DFT results

Compound & System & Functional & Remark & Result \\
\hline
H-capped silicon (100)-(2×1) surface, one H on each atom of the dimers & reaction Si-H* + MoCp2H2 → Si-MoH(C5H5)2* + H2 (MoCp2H2 = bis(cyclopentadienyl)dihydridomolybdenum), 1.18 nm² cell & optB88-vdW//r²SCAN+rVV10 & r2SCAN+rVV10 missed its lab check on barriers & transition-state energy relative to the adsorbed state 1.77 eV; transition-state energy relative to the separated reactants 1.12 eV \\
amorphous SiO2 with 4.1 OH/nm² & reaction O-H* + Mo(cht)(CO)3 → O-Mo(CO)3(cht·H)* (Mo(cht)(CO)3 = tricarbonyl(cycloheptatriene)molybdenum), 1.45 nm² cell & r²SCAN+rVV10 & this method missed its lab check on barriers; a lower path may exist; one patch of a glass that a learned potential made; the slab has a lower form & transition-state energy relative to the adsorbed state 1.20 eV; transition-state energy relative to the separated reactants 0.05 eV \\
a-Si3N4 (NH2: 4.3 nm⁻², NH: 4.3 nm⁻²) after Mo(cht)(CO)3(g) → Mo(cht)(CO)2(ads) + CO(g) & reaction Mo(cht)(CO)2* + H2 → MoH(cht)(CO)2* + H* (with that H on an atom that held the fragment), 1.16 nm² cell & r²SCAN+rVV10 & not checked against measurements; a lower path may exist; its edge-sharing tetrahedra may be unusually reactive; one patch of a glass that a learned potential made; the adsorbed and transition states count from slightly different forms of the surface; the reference surface relaxed to a lower form; the slab has a lower form & transition-state energy relative to the adsorbed state 1.03 eV \\